Calculated properties

HSE06 on r2SCAN+rVV10 geometries run on freestanding (110)-oriented tetragonal ZrO2 (P42/nmc) thin film with a thickness of 6 cation layers, indexed with a = 3.6 Å, b = 3.6 Å, c = 5.2 Å, coverage of 2 HCl per 26 Å² on each surface (remark: not checked against measurements; it may have no barrier to the lower form; only metastable) finished: surface energy (mean of both faces, relative to the crystal and free HCl at 0 K) = 0.09 J/m2, energy relative to the bulk monoclinic (P21/c) phase and free HCl at 0 K = 120.8 meV per cation, energy change from the bare film (per HCl taken up, negative if favorable) = -1.397 eV
one-shot HSE06 on r2SCAN+rVV10 orbitals and geometries run on a free-standing (110) film of 8 cation layers cut from polar orthorhombic (Pca21) HfO2, polar axis c, with 1 × (O replaced by NH) on each face per 36 Å² cell (remark: not checked against measurements) finished: surface energy (mean of both faces, relative to the crystal and free NH3 and H2O at 0 K) = 2.13 J/m2, energy relative to the bulk monoclinic (P21/c) phase and free NH3 and H2O at 0 K = 679.5 meV per cation, energy of the crystal that it was cut from relative to the bulk monoclinic (P21/c) phase = 71.9 meV per cation, energy change from the bare film (per O replaced by NH, taking up NH3 and giving off H2O, negative if favorable) = 1.054 eV
one-shot HSE06 on r2SCAN+rVV10 orbitals and geometries run on vacuum-separated Hf0.5Zr0.5O2 (111) slab containing 3 cation layers and constructed from the monoclinic structure (space group P21/c), Hf and Zr on alternating planes, each surface covered with 4 H2O per 49 Å² cell (remark: the same calculation in r2SCAN+rVV10 missed its lab check) finished: surface energy (mean of both faces, relative to the crystal and free H2O at 0 K) = -0.07 J/m2, energy change from the bare film (per H2O taken up, negative if favorable) = -1.034 eV